DFT results

Within r²SCAN+rVV10, a single F adatom on monolayer WS2 is found to have a distance to the nearest S atom (at the easiest hop's saddle) of 2.53 Å, a height above the clean surface's outermost atom (at the easiest hop's saddle) of 1.85 Å, a Bader charge (at the easiest hop's saddle) of -0.54 e and a magnitude of its Hirshfeld spin moment (at the easiest hop's saddle) of 0.35 μB.